Calculated properties

Formula & Space group & System & Method & Remark & Result \\
\hline
amorphous Al$_{2}$O$_{3}$ surface at a coverage of 7.2 F atoms per nm² & - & C atom (bonded to 2 H, O and C) of intact adsorbed EtOH, at a coverage of 0.90/nm² & PBEsol ΔSCF on r2SCAN+rVV10 geometries & its lab check passed, but had no case like this; one small patch, and a learned potential made the glass; the surface is metastable, as it has a lower form & core-level C 1s binding energy (from the vacuum level of the adsorbate-free surface, calibrated to one measured line) 293.46 eV \\
GaN(0001) slab in which three of every four top gallium atoms carry OH and the fourth carries H$_{2}$O & - & reaction SiMe3(NMe2) → SiC5H15N(H)* (in which the surface's O-H bond parts, with what it took from the surface in brackets; SiMe3(NMe2) = (dimethylamino)trimethylsilane), 1.05 nm² of surface per supercell & optB88-vdW//r2SCAN+rVV10 & not checked against measurements; the polar slab has an unscreened field; the slab has a lower form & reaction energy (from the separated reactants to the adsorbed products) -1.01 eV \\
gaseous NbF2 & - & name: niobium difluoride & ωB97M-V//ωB97X-D3(BJ) & - & Nb 5s share of the orbital emptied by vertical ionization 56 %; Nb 4d share of the orbital emptied by vertical ionization 35 %; share of the orbital emptied by vertical ionization that lies outside the free atoms' occupied shells 5 %; root-mean-square radius of the orbital emptied by vertical ionization 1.7 Å \\
adsorbed MoO$_{2}$Cl$_{2}$ on Si(111):H with every surface Si site bearing one H & - & molecular adsorption, coverage 0.87 nm⁻² & RPA@PBEsol//r2SCAN+rVV10 & not checked against measurements; at best metastable, as a reacted form is lower in r2SCAN+rVV10 & adsorption energy (negative if bound) -0.26 eV \\
Ir monomer on Ru(0001) & - & - & DFT-PBEsol & the same calculation in r2SCAN+rVV10 missed its lab check on metal adatoms & adsorption energy from the free atom (negative if bound) -6.874 eV \\
adsorbed C$_{2}$H$_{5}$ on Si-terminated NiSi$_{2}$(111) & - & - & optB88-vdW//rev-vdW-DF2 & the same calculation in rev-vdW-DF2 missed its lab check & formation energy (against CH4(g) and H2(g)) 0.32 eV \\
gas-phase reaction As(CF3)3 → As(CF3)2 + CF3 & - & - & a collision-limit estimate on r2SCAN-D4//PBE0-D3(BJ) & not checked against measurements & log10 of an upper bound on the high-pressure rate constant in s⁻¹ (200 °C) -6.2; log10 of an upper bound on the high-pressure rate constant in s⁻¹ (300 °C) -1.6; log10 of an upper bound on the high-pressure rate constant in s⁻¹ (400 °C) 1.6 \\
the gas-phase dissociative ionization e⁻ + ZrF2(NH2) → ZrF(NH2) + F⁺ + 2 e⁻ & - & - & ωB97M-V//ωB97X-D3(BJ) & not checked against measurements; a ground state's spin is unsure & thermochemical threshold energy at 0 K 24.47 eV \\
Br atom transfer from adsorbed AlHBr to the Al-terminated Al$_{3}$Ta(110) surface, leaving AlH* & - & - & harmonic transition-state theory on RPBE//rev-vdW-DF2 & - & log10 of the forward rate constant in s⁻¹ (200 °C) 6.6; log10 of the forward rate constant in s⁻¹ (300 °C) 7.7; log10 of the forward rate constant in s⁻¹ (400 °C) 8.4; log10 of the backward rate constant in s⁻¹ (300 °C, per site at unit coverages) 10.8 \\
free-standing α-Ga$_{2}$O$_{3}$(01$\bar{1}$2) thin film (corundum, R$\bar{3}$c, 8 cation layers) & - & indexed with a = 5.0 Å, b = 5.0 Å, c = 13.4 Å, coverage of 1 HF per 27 Å² on each surface & one-shot HSE06 on r2SCAN+rVV10 orbitals and geometries & this method missed its lab check; sensitive to the arrangement of H; the k-mesh can miss a band edge & ionisation energy (from the bulk band edge, mean of both faces) 9.39 eV \\
cubic indium oxide & - & arsenic interstitial defect (As$_{i}$) & r2SCAN with HSE06 band edges & a lower state may be missing; an unsure finite-size correction & zero phonon line (electron capture at charge +5) 1.83 eV; relaxation energy (electron capture at charge +5) 0.54 eV; emission width at 300 K (electron capture at charge +5) 0.40 eV \\
α-quartz silica & P3$_{2}$21 & vacancy–vacancy complex (Vac$_{Si}$–Vac$_{O}$), charge -1, spin 1/2, about C1 symmetry, nucleus: Si with 4 O at 1.60 to 1.65 Å, 3.74 Å from the atom with the most spin & DFT-HSE06 & - & net spin on the atom (in its Voronoi cell) 0.008 electrons; net s spin on the atom (in its PAW sphere) -0.001 electrons; net p spin on the atom (in its PAW sphere) 0.001 electrons; net d spin on the atom (in its PAW sphere) 0.007 electrons \\
native-oxide model for ruthenium consisting of a disordered RuO$_{2}$ layer on Ru(0001) with 3.8 OH per square nanometre & - & reaction [C6H6N]* + Ru(tmm)(CO)3 → [C6H6N]Ru(tmm)(CO)2* + CO (Ru(tmm)(CO)3 = tricarbonyl(trimethylenemethane)ruthenium) at a full inhibitor layer of aniline (bound by aniline + OH* → C6H6N* + H2O; 3.8 per nm²), less one molecule per cell,, 1.57 nm² of surface per supercell & r2SCAN+rVV10 & not checked against measurements; a spectator ligand has slipped on or left its metal; one patch of a glass that a learned potential made & reaction energy (from the separated reactants to the separated products) 1.36 eV \\
(Y, Ti)-codoped HfO$_{2}$ in the antipolar Pbca structure (6.25% and 3.12% cation substitution, respectively, with compensating vacancies at 1.56% of O sites) & - & zero stress, one Hf$_{29}$Y$_{2}$TiO$_{63}$ special quasirandom structure (SQS) & HSE06 on r2SCAN+rVV10 geometries & not checked against measurements & highest filled level relative to the polar Pca21 phase's (aligned at the anions) -0.15 eV; lowest empty level relative to the polar Pca21 phase's (aligned at the anions) 0.41 eV \\
gas-phase ligand exchange Ru(dmpd)2 + AlH3 → RuH(dmpd) + AlH2(dmpd) & - & dmpd: 2,4-dimethylpentadienyl & PBE0-D3(BJ)//ωB97X-D3(BJ) & not checked against measurements & reaction enthalpy at 298 K 167.3 kJ/mol \\
the gas-phase dissociative ionization e⁻ + Ru(allyl)Br(CO)3 → Ru(allyl)Br(CO)2⁺ + CO + 2 e⁻ & - & - & PBE0-D3(BJ)//ωB97X-D3(BJ) & not checked against measurements & thermochemical threshold energy at 0 K 9.63 eV \\
amorphous InGaZnO$_{4}$ & - & Zn atom (bonded to 4 O and 1 H; to 4 O without the defect; 2.12 Å from the defect) at interstitial H (charge -1; as H on metal; nearest metals In at 1.9 Å, Zn at 2.1 Å, Ga at 2.1 Å, Zn at 2.3 Å and In at 3.1 Å) & DFT-r2SCAN & such values missed their lab check; a learned potential made the glass; usually not the lowest form at this charge & quadrupole coupling C_Q of ⁶⁷Zn 19.6 MHz; field-gradient asymmetry η 0.78 \\
acid hydrolysis of the In–N bond in the InN cluster model In(OH)$_{2}$(H$_{2}$O)-NH$_{2}$ by aqueous H$_{3}$O⁺ & - & 3 additional explicit water molecules, 1 M etchant, hydrolysis & ωB97M-V/SMD//B3LYP-D4 & this method missed its lab check; the metal has fewer neighbors than in many solids, so may react far more easily than its film; the metal may hold too few waters; ωB97M-V's barriers on metals are below measured ones & Gibbs energy barrier at 25 °C (largest rise from the reactants or any minimum reached first) 47.4 kJ/mol; log10 of the Eyring rate per bond in s⁻¹ (25 °C, 1 mol/L of etchant) 4.5 \\
Cu2O(100) with 5.6 bridging OH per nm² (a model of copper's native oxide), carrying the product of O-H* + RuO4 → O-RuO3(OH)* & - & reaction RuO3(OH)* + H2 → (RuO3(OH)·H2)* (with its H-H bond parted), 1.43 nm² of surface per supercell & rev-vdW-DF2//r2SCAN+rVV10 & not checked against measurements; the precursor's own reaction is doubtful & activation barrier (from the adsorbed state) 0.44 eV; transition-state energy (relative to the separated reactants) 0.35 eV; reaction energy (from the separated reactants to the adsorbed products) -2.14 eV \\
monoclinic (P21/c) HfO2 with Gd on 3.12% of the cation sites and Ta on 3.12% of the cation sites & - & stress-free, one quasi-random Hf30GdTaO64 cell & DFT (LDA) & not checked against measurements; 4f levels left out & calculated band gap (counting any defect levels) 3.6 eV \\
the reaction CH3CH2OH* + Cl* → CH3CH2O* + HCl* on Rh(111) precovered with 6.0 Cl per nm² & - & 1.01 nm² cell & r2SCAN+rVV10//rev-vdW-DF2 & the same calculation in rev-vdW-DF2 missed its lab check on clean surfaces' barriers; the slab's lower magnetic state isn't used & activation barrier from the separately adsorbed reactants 1.80 eV; reverse activation barrier from the separately adsorbed products 0.70 eV; energy of the transition state less that on the clean surface, both relative to the gas 0.44 eV \\
two-atom system of uncharged As and Ru in free space & - & lowest-energy state found, separate α and β spatial orbitals & scalar-relativistic r2SCAN & spin-contaminated, so the true ground state's may differ & net number of unpaired spins (0.3 Å apart) 1 \\
gas-phase dissociative electron attachment e⁻ + InCl2(OMe) → InCl(OMe) + Cl⁻ & - & - & PBE0-D3(BJ)//ωB97X-D3(BJ) & not checked against measurements & thermochemical threshold energy at 0 K 0.09 eV \\
Lu,Nb-codoped polar orthorhombic ZrO$_{2}$ (Pca2₁) with 3.12% Lu and 3.12% Nb on the cation sites & - & zero stress, single Zr$_{30}$LuNbO$_{64}$ SQS, single domain, axis 1 ∥ long axis, axis 3 ∥ P (fluorite reference) & r2SCAN+rVV10 & not checked against measurements & piezoelectric constant d33 -2.6 pm/V; piezoelectric constant d31 -3.0 pm/V; piezoelectric constant d32 -3.1 pm/V; piezoelectric constant d15 -3.1 pm/V; piezoelectric constant d24 8.7 pm/V; piezoelectric constant d33,f of a clamped film (along c) -4.50 pm/V \\
subsurface interstitial N under the ferromagnetic Co(0001) surface & - & 2.1 N/nm², most stable site at a depth of 2.15–4.3 Å & rev-vdW-DF2 & this method missed its lab check on pure metals & absorption energy (N taken from gaseous NH3 minus 3/2 H2, negative if exothermic) 1.29 eV; energy relative to N on the surface 0.99 eV \\
Si2=N• dangling bond near the Si$_{3}$N$_{4}$/Si(001) interface & - & 3.1 Å deep in a-Si$_{3}$N$_{4}$, measured from interface 1 & HISS & one site in one model; shallow levels aren't counted & stable charge with the Fermi level at the VBM of Si 0.00 e; stable charge with the Fermi level at the CBM of Si -1 e \\
amorphous In-Zn oxide (In:Zn = 1:5) & - & In atom (bonded to 5 O; 3.49 Å from the defect) at an O vacancy holding one H (charge -1; as H on metal; the missing O was bonded to 3 In; nearest metals In at 2.1 Å, In at 2.1 Å, In at 2.3 Å, In at 3.5 Å and Zn at 3.5 Å) & DFT-r2SCAN & such values missed their lab check, which had only other elements; a learned potential made the glass; it may ionize in a larger cell; metals trap two of the electrons, and in HSE06 such forms are almost never as stable as charge +1 & quadrupole coupling C_Q of ¹¹⁵In 308 MHz; field-gradient asymmetry η 0.28 \\
Mo(110) with a (2×1) overlayer of 0.5 ML O in threefold hollow sites & - & reaction Hf(NMe2)4 → Hf(NMe2)3* + NMe2* (Hf(NMe2)4 = tetrakis(dimethylamido)hafnium), at a gas pressure of 10 Pa, in a 1.12 nm² simulation cell & transition-state theory on r2SCAN+rVV10 & this method missed its lab check on sticking probabilities; from a constrained structure, not a true saddle; the adsorbed molecule has a nearly broken bond; with estimated vibrations & log10 of the net rate per site in s⁻¹, ignoring competing reactions (150 °C) -30.9; log10 of the net rate per site in s⁻¹, ignoring competing reactions (250 °C) -22.6; log10 of the net rate per site in s⁻¹, ignoring competing reactions (350 °C) -16.9; log10 of the net rate per site in s⁻¹, ignoring competing reactions (450 °C) -12.8 \\
organosilicate glass (SiCOH) with CH3/Si = 2/3 (Si$_{27}$C$_{18}$O$_{45}$H$_{54}$ model) & - & reaction Si-O + HBr → Si-Br + H-O of one molecule with one Si-O bond, at the product geometry following scission of a representative 1.62 Å bond in a 150° Si–O–Si linkage, attacked Si originally attached to 3 O and 1 C, leaving-group O to 2 Si & r2SCAN+rVV10 & the glass is a bond-switching model & Bader charge of the attacked Si 3.02 e; Bader charge of the leaving O -1.47 e; Bader charge of the molecule's Br -0.70 e; Bader charge of the transferred H 0.65 e \\
reaction 1/2 [Ta(CH3O)5]2(g) + 5 Al(C2H5)3(g) → Ta(s) + 5 Al(C2H5)2(CH3O)(g) + 5/2 C2H4(g) + 5/2 C2H6(g) & - & - & optB88-vdW//rev-vdW-DF2 & this method missed its lab check, putting depositions too far uphill & electronic reaction energy 0.86 eV; reaction free energy with each gas at 1 bar (200 °C) -2.52 eV; reaction free energy with each gas at 1 bar (300 °C) -3.20 eV; reaction free energy with each gas at 1 bar (400 °C) -3.85 eV \\
amorphous indium gallium zinc oxide with an atomic ratio of In:Ga:Zn = 3:1:2 & - & In atom (bonded to 5 O at 2.03 to 2.40 Å), melt-quench model no. 1, without defects & LAK on r2SCAN geometries & such values missed their lab check, which had only other elements; a learned potential made the glass & quadrupole coupling C_Q of ¹¹⁵In -355 MHz \\
4H-silicon carbide & P6$_{3}$mc & diffusion of silicon-site tin via silicon vacancies, path: the lowest for long-range travel within one plane, charge 0 & DFT-HSE06 & a rival form or path lies close; the supercell may bias an open shell's anisotropy; not checked against measurements & slope of the migration barrier with tensile biaxial strain in the (001) plane -363 meV/%; slope of the migration barrier with tensile strain under uniaxial stress along [100] (minimum over orientations) -212 meV/%; slope of the migration barrier with tensile strain under uniaxial stress along [100] (maximum over orientations) -30 meV/% \\